Computed values

Crystal, Symmetry, Case, Theory, Remark, Result, measured
TaWCo₄, "P3̄m1, trigonal", -, SevenNet-l3i5 (machine-learned potential), without LO-TO splitting, highest-frequency Γ mode without LO–TO splitting 367 cm^-1, -
Pb₃Hg₃SeTeS₄, "Cm, monoclinic", -, DFT-LDA, doubtful: it includes the strain energy of another functional's geometry, enthalpy of mixing ΔH_mix from the Cm end members Pb₃Hg₃SeTe₅ and Pb₃Hg₃SeS₅ 24.51 meV atom⁻¹, -
Ga₂Al₂NP₃, "P1, triclinic", "neutral Ga antisite on the P site (site 3 of 3), 32-atom supercell, referenced to the pure elements", vdW-DF-C09, doubtful: it includes the strain energy of another functional's geometry, E_f 2.70 eV, -
ordered Hf₀.₅Ti₀.₅WO₄, "Immm, orthorhombic", "(001)-oriented surface, 10.3 Å slab", PET-OMat-S (machine-learned potential), -, surface energy γ 0.97 J m⁻², -
CrSeI, "P2₁/m, monoclinic", -, r²SCAN+rVV10, doubtful, effective mass of electrons 1.46 m0, -
ordered Mg₀.₂Zn₀.₈S₀.₈Te₀.₂, "R3m, rhombohedral", -, DFT (PBEsol), -, average volume per atom 21.5 Å³/atom, -
Nb₂CoSi₂, "C2/m, monoclinic", "(010)-oriented surface, 3.7 Å slab", PBEsol+DMFT, -, largest persistent d-electron local moment in the paramagnet 0.265 μ_B; maximum short-time (τ = 0) d-shell moment 1.774 μ_B; quasiparticle mass enhancement 1.249, -
ScNbCo₂Sb₂, "Pmn2₁, orthorhombic", -, HSE06 hybrid DFT, -, calculated largest eigenvalue gap in the neighborhood of the Fermi level 1.209 eV; calculated energy separation between the highest filled and lowest empty states 1.209 eV, -
ZrPdGe, Pnma, -, HSE06 hybrid DFT, -, calculated electronic band gap 0.00 eV, -
Cu₃NiAl₆, "Amm2, orthorhombic", -, DFT (PBEsol), -, mean density of states in a window of roughly ±0.4 eV centred on EF 0.382 states/eV per atom; highest Γ-point phonon frequency of the simulation cell 352.9 cm^-1, -
ordered In₀.₂₅Al₀.₇₅P₀.₅Sb₀.₅, "P3m1, trigonal", "neutral vacant Al site (next to 4 Sb), calculated in a cell of 32 atoms", r2SCAN meta-GGA, -, average outward movement of the atoms coordinating the defect site -0.223 angstrom; maximum change in position of a host atom 0.285 angstrom, -
ordered In₀.₄Ga₀.₆P, "C2, monoclinic", "neutral Ga antisite on the In site, calculated in a cell of 30 atoms", r2SCAN meta-GGA, -, average outward movement of the atoms coordinating the defect site -0.141 angstrom; maximum change in position of a host atom 0.145 angstrom, -
Ca2Nb2O7, C2/m, "(110) surface, 5.5 Å film", r2SCAN meta-GGA, -, calculated electronic band gap 4.47 eV, bulk Ca2Nb2O7 (phase not stated): band gap 4.3 eV (powder)
Ti₄NbAl₁₁, "P4mm, tetragonal", "neutral vacant Al site (site 4 of 7), calculated in a cell of 64 atoms", HSE06 hybrid DFT, -, mean density of states in a window of roughly ±0.4 eV centred on EF 0.347 states/eV per atom, -
ordered Sn₀.₅Ge₀.₅Bi₂Se₄, "Cm, monoclinic", "isolated sheet, 1 layer thick", DFT-LDA, doubtful, work function 5.60 eV, -
AgCu₃, "P4/nmm, tetragonal", -, PET-OMAD-S (machine-learned potential), -, elastic constant C44 75.37 GPa; Voigt-Reuss-Hill Poisson ratio ν_VRH 0.394; longitudinal sound speed in the polycrystalline material 4.333 km/s; polycrystalline transverse sound velocity 1.814 km/s; ΘD (elastic) 261.8 K, -
Ru, R-3m, "(0001) surface, 17.1 Å film", OFR2, -, surface energy γ 2.74 J m⁻², -
TaMoS₄, "Pmma, orthorhombic", "isolated sheet, 2-layer stack", rVV10, -, calculated electronic band gap 0.00 eV, -
TiRu3RhAl3, P4mm, "Mo substituting for Ti, 1 in 4", HISS, -, mean density of states in a window of roughly ±0.4 eV centred on EF 0.254 states/eV per atom, -
Sc3MnNi2, P4/mmm, "(110) surface, 4.4 Å film", HSE06 hybrid DFT, doubtful: it includes the strain energy of another functional's geometry, surface energy γ 1.32 J m⁻², -
La2Pd6B, P-3m1, "neutral B interstitial, 27-atom cell, from the pure elements", r2SCAN meta-GGA, -, E_f 1.17 eV, -
Zn5SeTe4, I-4m2, "Ga substituting for Zn (site 2 of 3), 1 in 15", r2SCAN meta-GGA, -, a-axis lattice constant 4.284 angstrom; cell length c 30.22 angstrom; average distance from the impurity site to the 4 nearest atoms 2.757 angstrom; relative change in volume per atom 1.419 %, -
HfPdGe, "Pnma, orthorhombic", -, r²SCAN+D3(BJ)+SOC, -, average volume per atom 16.5 Å³/atom, -
Mg₂Zr₂Zn, "I4/mmm, tetragonal", -, r2SCAN meta-GGA, -, average volume per atom 20.6 Å³/atom, -